First-principles data

formula; space group; case; theory; remark; total magnetic moment per atom [μ_B/atom]
Pt5Ni; P4/mmm; spins ferromagnetic; PBEsol; doubtful; 0.16
Ba2LaRuO6; R-3; +2% uniaxial strain along [0001]; r2SCAN+SOC; -; 0.30
Fe13Ge3; Pm-3m; -1.5% uniaxial strain along [111]; HSE12s; -; 2.31
Rb2AgCrI6; P-3m1; spins ferromagnetic; r2SCAN; -; 0.30
Pt2PdFe3; P3m1; -; PBEsol; -; 1.57
SmCoSi; P4/nmm; at 6 GPa; PBEsol+SOC; -; 1.95
Hf3CrN4; R-3m; -; rMS-RPBEl; -; 0.24
Y2CoCuO6; R-3; -; r2SCAN; doubtful; 0.20